Formula & Case & Method & Remark & Isotropic ²⁹Si hyperfine parameter A$_{iso}$ [MHz] & ²⁹Si anisotropic HFCC A$_{aniso}$ (A∥ = A$_{iso}$ + 2A_aniso) [MHz] \\
\hline
Si & C$_{\mathrm{Si}}$-Zn$_{\mathrm{Si}}$, charge -1, spin 1/2, about Cs symmetry, nucleus: Si with 4 Si at 2.36 to 2.37 Å, 3.88 Å from the atom with the most spin, mean of 2 alike & DD-PBE0 on HSE06 geometries & the isotropic part lacks core polarization & -7.08 & -2.41 \\